First-principles data

When ordered SrSi₀.₅Ge₀.₅H₆ (R3̄m, No. 166) ((0001)-plane biaxial strain: -1.2%) is calculated with DFT-r2SCAN, the directionally averaged hole effective mass (harmonic mean) is 0.784 m_e, the energy relative to the unstrained structure is 1.178 meV per atom and the half-trace of the in-plane stress tensor (compression negative) is -1.296 GPa.

We ran DFT (LDA) on ordered CsSbTe₀.₅Se₁.₅ (P1, No. 1) (remark: doubtful) and found that its directionally averaged hole effective mass (harmonic mean) is 2.367 m_e.

We ran DFT-PBEsol on ScTiTaO₆ (P3̄1c, No. 163) and found that its directionally averaged hole effective mass (harmonic mean) is 1.113 m_e, its G_VRH is 91.52 GPa, its Young's modulus (Voigt–Reuss–Hill average) is 235.4 GPa, its elastic stiffness coefficient c11 is 360.2 GPa and its elastic stiffness coefficient c12 is 162.9 GPa.

We ran DFT-PBEsol on ordered Cd₀.₇₅Mg₀.₁₂₅Zn₀.₁₂₅S₀.₇₅Se₀.₂₅ (Fmm2, No. 42) (+3.6% (010) biaxial strain, out-of-plane dimension fixed) and found that its directionally averaged hole effective mass (harmonic mean) is 0.291 m_e, its energy relative to the unstrained structure is 23.93 meV per atom and its half-trace of the in-plane stress tensor (compression negative) is 4.241 GPa.

When PbTi2SnO6 (Amm2) is calculated with MVS (remark: doubtful), the directionally averaged hole effective mass (harmonic mean) is 0.633 m_e.

We ran TASK on YLuAl₂O₆ (P3̄m1, No. 164) and found that its directionally averaged hole effective mass (harmonic mean) is 1.312 m_e.

We ran HLE17 on InAlSe3 (Cmc21) (remark: doubtful) and found that its directionally averaged hole effective mass (harmonic mean) is 0.983 m_e.

When LiLuNiPb (F-43m) (+1.5% biaxial strain in the (001) plane) is calculated with DFT-PBEsol (remark: doubtful: the gap is so narrow that the bands may be inverted), the directionally averaged hole effective mass (harmonic mean) is 0.232 m_e.

When CsInMo2O8 (P-3m1) (+1.2% uniaxial strain along [11-20]) is calculated with DFT-PBEsol (remark: doubtful), the directionally averaged hole effective mass (harmonic mean) is 3.361 m_e.

When Cs₃SO₄H (P4̄3m, No. 215) is calculated with r2SCAN+rVV10, the directionally averaged hole effective mass (harmonic mean) is 0.542 m_e.

When Ba₃Al₂O₆ (I4/mmm, No. 139) is calculated with DFT-r2SCAN, the directionally averaged hole effective mass (harmonic mean) is 1.151 m_e.

When Ag2HfSO6 (Fm-3m) (at 7.5 GPa) is calculated with HLE17, the directionally averaged hole effective mass (harmonic mean) is 2.256 m_e.